Calculated properties

We ran DFT-r2SCAN on magnesium ditantalate (C2/m, No. 12) (remark: without LO-TO splitting) and found that its highest zone-center phonon is 872 cm⁻¹.